| Formula | Space group | System | Theory | Result |
|---|---|---|---|---|
| Y3ScO6 | R-3 | F on O's site, site 18f at 0.03 0.21 0.4 | HSE06 | emission width at 300 K (hole capture at charge 0) 0.72 eV |
| (100)-oriented rock salt HoS surface | - | terminated by HoS over HoS | r2SCAN | outer atoms move out from slab middle (Ho) -0.20 Å; outer atoms move out from slab middle (S) 0.17 Å |